Simulation summary

## ZrTiW2Si8 [#21], Vac_Si (q = 0) (next to 5 Si, 2 Ti, 2 W and 1 Zr), 24-atom cell
DFT (r2SCAN) results
electronic density of states near the Fermi level (within about 0.4 eV): 0.304 states/eV per atom

## Ag4SbSe4 [C2/m], (110) surface, 7.4 Å film
DFT (LDA) results
valence band maximum below the vacuum level: 5.61 eV

## BaCdBiF(1 0 0) surface [#129], 9.3 Å film
GAM results
calculated min. direct gap: 0.238 eV

## Sc4SiSe3 [#139]
SevenNet-0 (machine-learned potential) results
lowest ω_opt(Γ) (< 0 if imaginary): 73.47 cm-1

## Pb5SnTe6 [#12]
WC results
hole effective mass m_h* harmonically averaged over directions: 0.107 m_e

## Mg3Se2Te [#9]
DFT (r2SCAN) results
cell volume per atom: 28.6 Å^3/atom

## Sr2PdAg [#11], Vac_Ag (q = 0), 32-atom cell
DFT (r2SCAN) results
electronic density of states near the Fermi level (within about 0.4 eV): 0.463 states/eV per atom

## L12 TiIr3, Mn_Ir, 1 in 24
DFT (r2SCAN) results
lattice parameter a: 3.851 Å
⟨d⟩ from the doped site to its 12 NNs: 2.729 Å
atomic volume change ΔΩ/Ω_0: -0.021 %

## Mg6GaAl [P4/mmm]
DFT (r2SCAN) results
electronic density of states near the Fermi level (within about 0.4 eV): 0.393 states/eV per atom

## Sr3Au2In7 [#12], Sn_In (7-fold site), 1 in 21
r²SCAN+SOC results
remark: doubtful: it includes the strain energy of another functional's geometry
substitutional energy: 0.11 eV

## La3NOS2 [#12]
r²SCAN+D3(BJ) results
E_f: -2.72 eV/atom

## Ta2NbW3 [Cmmm], (010) surface, 13.6 Å film
HSE12 results
remark: doubtful: it includes the strain energy of another functional's geometry
surface energy σ: 3.20 J m⁻²

## CsAg3F6 [#1], Hg_Ag (site 1 of 3), 1 in 9
MACE-MPA-0+D3(BJ) (machine-learned potential) results
substitutional energy: -0.77 eV

## LiAgMn2TiSe6 [#149]
MACE-MPA-0 (machine-learned potential) results
cell volume per atom: 20.7 Å^3/atom

## NaInSi2O6 clinopyroxene(0 0 1) surface, 10.3 Å film
HISS results
electron affinity (EA): 3.52 eV

## NbIr(0 0 1) surface [#51], 4.8 Å film
hybrid DFT (HSE06) results
remark: doubtful: it includes the strain energy of another functional's geometry
surface energy σ: 2.16 J m⁻²

## SrInBF6 [P1]
rVV10 results
CBM effective mass: 0.87 m_e

## MgBe2Se3 [#9]
MACE-MPA-0 (machine-learned potential) results
K_0: 63 GPa

## In4GaNAs4(1 0 0) surface [#82], 13.6 Å film
hybrid DFT (HSE06) results
calculated E_gap: 1.23 eV

## La5P4As [Immm], (100) surface, 8.5 Å film
DFT-PBEsol results
surface energy σ: 1.23 J m⁻²

## Pb4SnS5(0 1 0) surface [#12], 8.3 Å film
DFT (r2SCAN) results
average nearest-neighbor distance: 2.696 Å
extent of the slab's atomic coordinates along the surface normal: 6.644 Å
minimum interatomic distance: 2.599 Å

## ErPt [Pnma], (100) surface, 3.5 Å film
DFT-PBEsol results
surface energy σ: 1.27 J m⁻²

## YAg5Al7 [#5], Vac_Al (q = 0) (next to 4 Ag and 6 Al), 26-atom cell
DFT (r2SCAN) results
average nearest-neighbor outward relaxation at the defect site: -0.059 Å
max. displacement of host atoms: 0.105 Å

## BaMg5Pt2(0 1 0) surface [#71], 4.1 Å film
DFT (r2SCAN) results
average nearest-neighbor distance: 2.741 Å
extent of the slab's atomic coordinates along the surface normal: 2.836 Å
minimum interatomic distance: 2.559 Å

## Co2AuCuSn4(10-10) surface [#164], 10.5 Å film
DFT-PBEsol results
E_vac − E_F: 4.34 eV

## Mg2ScPd2(10-10) surface [#164], 11.7 Å film
DFT (r2SCAN) results
surface energy σ: 1.28 J m⁻²

## Nb7Fe6 mu phase(10-11) surface, 4.2 Å film
DFT-PBEsol results
net magnetic moment μ: 0.53 Bohr magnetons per atom

## Ir4CuGa3 [I4/mmm], (100) surface, 4.2 Å film
DFT-PBEsol results
electronic density of states near the Fermi level (within about 0.2 eV): 1.097 states/eV per atom

## PtNi5Al6 [#65], Vac_Ni (q = 0) (site 3 of 3), 36-atom cell
DFT (r2SCAN) results
average nearest-neighbor outward relaxation at the defect site: -0.047 Å
max. displacement of host atoms: 0.056 Å

## Ni2CuSn4 [R-3m], (0001) surface, 8.6 Å film
DFT-PBEsol results
surface energy σ: 0.94 J m⁻²

## Rb2LiCdF6 [#225], Rb_i (q = 0), 40-atom cell, from the pure elements
DFT (r2SCAN) results
E_f: -1.70 eV

## Cd4HgSeTe4 [#1]
SCAN results
remark: doubtful: it includes the strain energy of another functional's geometry
E_f: -0.44 eV/atom